Simulation summary

crystal  space group  system  theory  remark  result
bixbyite In₂O₃  -  Pᵢ diffusion, q = +5  RPA+ on HSE06's orbitals  r2SCAN's barrier changed by -0.57 eV from the smaller supercell to the larger, so it may not be converged in the cell's size; r2SCAN's value in the smaller cell, where this and the later corrections are taken, differs from the larger cell's by 0.26 eV; this method missed its lab check  ΔE_m for three-dimensional migration 1.96 eV
zinc-blende CdSe  F4̄3m  Cdᵢ diffusion, ion charge: 2, path: the easiest  HSE06 on a learned potential's paths  -  migration energy barrier 0.55 eV
C  -  Ru migration by the interstitial mechanism, diamond-cubic, charge 0, unpaired electrons: 2  HSE  If the spin changes on the way, to 0 unpaired electrons, the barrier in r2SCAN could be as low as 4.01 eV; If the spin changes on the way, to 0 unpaired electrons, the barrier in HSE06 could be as low as 3.85 eV; r2SCAN's value in the smaller cell, where this and the later corrections are taken, differs from the larger cell's by 0.27 eV  ΔE_m for three-dimensional migration 4.27 eV
4H-SiC  -  Heᵢ diffusion, q = 0  RPA+ on HSE06's orbitals  this method missed its lab check  E_m in the (0 0 1) plane 2.17 eV
ZnS  F-43m  He migration by the interstitial mechanism, zinc-blende, charge 0  r²SCAN  -  ΔE_m for 3D migration 0.71 eV
GaP  -  Co migration by the interstitial mechanism, zinc-blende, charge +1, unpaired electrons: 2  HSE  -  ΔE_m for three-dimensional migration 0.68 eV
CaGa4O7  C2/c  Ca migration by the interstitial mechanism, charge: 2, path: the easiest  HSE06 on a learned potential's paths  -  migration energy barrier 0.87 eV
rutile TiO₂  P4₂/mnm  migration of the Sn(Ti)–V(Ti) pair, q = -4  r²SCAN  -  migration barrier height along [0 0 1] 2.23 eV; max. E_TS over solute jumps 2.23 eV; upper bound on the 3D migration barrier 2.38 eV
LiTaO3  -  Ni migration by the interstitial mechanism, rhombohedral, charge +2, unpaired electrons: 2  HSE  this method missed its lab check  E_m in the (0 0 1) plane 1.95 eV
InP  -  Snᵢ diffusion, q = 0  RPA+ on r2SCAN's orbitals  -  ΔE_m for three-dimensional migration 0.77 eV
AlAs  -  Sᵢ diffusion, q = -2  r²SCAN  -  ΔE_m for 3D migration 1.48 eV
Cu₂PO₄F  C2/c  vacancy-mediated copper self-diffusion, ion charge: 2, path: the easiest  r2SCAN on a learned potential's paths  -  migration energy barrier 0.95 eV
HfZrO4  -  Co migration by the interstitial mechanism, ordered ferroelectric, charge +3  RPA+ on HSE06's orbitals  At the highest saddle the closed shell isn't the lowest electronic state; If the spin changes on the way, to 2 unpaired electrons, the barrier in r2SCAN in the smaller cell could be as low as 3.18 eV; If the spin changes on the way, to 4 unpaired electrons, the barrier in r2SCAN could be as low as 2.86 eV; If the spin changes on the way, to 4 unpaired electrons, the barrier in HSE06 could be as low as 2.88 eV; this method missed its lab check  E_mig for diffusion along [1 0 0] 3.68 eV
InGaZnO4  P2/m  Pt migration by the interstitial mechanism, ordered crystalline, charge +2  r²SCAN  -  migration barrier height along [0 1 0] 2.17 eV; E_m in the (0 0 1) plane (upper bound) 2.42 eV; upper bound on the 3D migration barrier 3.79 eV
zinc-blende BAs  F4̄3m  Mnᵢ diffusion, q = 0, unpaired electrons: 3  HSE  -  ΔE_m for 3D migration 1.80 eV
zircon-type ZrSiO₄  I4₁/amd  migration of the N(O)–V(O) pair, q = +1  HSE  In r2SCAN a form with the empty site further from the guest, or the host further rearranged, lies up to 0.5 eV below the lowest compact form; The r2SCAN search in 96 sites also met a path whose top is at only about 1.8 eV  migration barrier height along [1 0 0] 2.17 eV; max. E_TS over solute jumps 2.17 eV
ZnTe  -  Inᵢ diffusion, q = +3  HSE  In r2SCAN a form with the displaced host atom further from the guest, or the host further rearranged, lies up to 0.9 eV below the lowest compact form; this method missed its lab check  ΔE_m for three-dimensional migration 0.64 eV
corundum Al₂O₃  -  migration of the Ga(Al)–V(Al) pair, q = -3  RPA+ on r2SCAN's orbitals  this method missed its lab check  ΔE_m for three-dimensional migration 2.47 eV
2-MnP4  P-1  P migration by the vacancy mechanism, path: the easiest  r2SCAN on a learned potential's paths  -  migration energy barrier 1.25 eV
Cu2O  Pn-3m  N migration by the interstitial mechanism, cuprite, charge +1, unpaired electrons: 2  r²SCAN  -  ΔE_m for 3D migration 1.11 eV
Si  -  migration of the As(Si)–V(Si) pair, q = -1, unpaired electrons: 2  HSE  If the spin changes on the way, to 0 unpaired electrons, the barrier in r2SCAN could be as low as 1.15 eV; If the spin changes on the way, to 0 unpaired electrons, the barrier in HSE06 could be as low as 1.19 eV  ΔE_m for 3D migration 1.42 eV; max. E_TS over solute jumps 1.07 eV
chalcopyrite CuInSe2  I-42d  Cu migration by the interstitial mechanism, path: the easiest  r2SCAN on a learned potential's paths  -  migration energy barrier 0.15 eV
polar orthorhombic HfO₂  -  Siᵢ diffusion, q = 0  RPA+ on HSE06's orbitals  this method missed its lab check  E_mig for diffusion along [0 0 1] 1.44 eV
fluorite-type CaF₂  Fm3̄m  Oᵢ diffusion, q = -2  r²SCAN  In r2SCAN a form with the displaced host atom further from the guest, or the host further rearranged, lies up to 0.1 eV below the lowest compact form  ΔE_m for 3D migration 1.50 eV